Simulation summary

* ZB indium monophosphide, P interstitial, charge -1, C2 symmetry, local vibrational mode: the 4th highest of 4 found about its light atoms, in a phonon gap: DFT-r2SCAN (remark: its lab check passed, but had no case like this; may depend on the cell's size and k-points) harmonic vibrational frequency 234 cm⁻¹
* Ir (iridium) (space group #225), cleavage along a (111) plane doped with Ca at Ir sites, 3.91 Ca atoms/nm² (1 per 4 primitive surface cells), charge-neutral supercell, cleaved between atomic layers 2.22 Å apart: RPBE on rescaled r2SCAN geometries (remark: not checked against measurements) ideal work of separation to form two relaxed surfaces 2.90 J/m²